First-principles data

Compound & Case & Method & Remark & Result \\
\hline
a free-standing (-101) film of 8 cation layers cut from monoclinic (P21/c) HfO2 & with 3 H2O taken up on each face per 35 Å² cell & LDA on r2SCAN+rVV10 geometries & not checked against measurements & relative energy (references: bulk monoclinic P21/c and free H$_{2}$O, 0 K) -181.9 meV per cation \\
a free-standing (112) film of 8 cation layers cut from tetragonal (P42/nmc) Hf0.5Zr0.5O2 & indexed on a 3.6 × 3.6 × 5.2 Å cell, Hf and Zr in alternate planes, with 1 H2O taken up on each face per 37 Å² cell & r2SCAN+rVV10 & not checked against measurements; it may have no barrier to the lower form; only metastable & relative energy (references: bulk monoclinic P21/c and free H$_{2}$O, 0 K) 351.9 meV per cation; relative energy (vs. this slab's lowest-energy structure found) 11 meV per cation \\
unsupported (112) nanosheet comprising 8 cationic layers of t-ZrO$_{2}$ (P42/nmc) & indexed with a = 3.6 Å, b = 3.6 Å, c = 5.2 Å, coverage of 1 H$_{2}$O per 37 Å² on each surface & PBEsol on r2SCAN+rVV10 geometries & not checked against measurements; it may have no barrier to the lower form; only metastable & relative energy (references: bulk monoclinic P21/c and free H$_{2}$O, 0 K) 261.8 meV per cation \\